First-principles data

Crystal, Space group, Case, Theory, Maximum PM-phase persistent d-shell moment [μ_B], Maximum instantaneous local moment of a d shell [μ_B], Effective mass enhancement
SrRu2O6, P-31m, +2.25% shear strain between [1-100] and [0001], PBEsol+DMFT, 0.791, 1.858, 1.927